We ran r2SCAN on a random solid solution of (Gd0.75Ho0.25)2Ti2O7 [No. 227] (remark: The cell didn't keep the structure that is given, since the atoms of one kind of site moved 0.09 Å together, so its values are those of a distorted form) and found that its average sphere-integrated spin moment magnitude per Gd atom without Ho 4f moments is 6.82 Bohr magnetons.